First-principles data

[DFT-r2SCAN] CsF6HfNa (space group F-43m): volume = 18.6 Å³/atom
[DFT-r2SCAN] U2ScB6C3 (space group P6/mmm): volume = 10.6 Å³/atom
[DFT-r2SCAN] arsenic(III) fluoride (space group Pna2_1): volume = 16.8 Å³/atom
[DFT-PBEsol] α-lead tetrafluorostannate: volume = 16.1 Å³/atom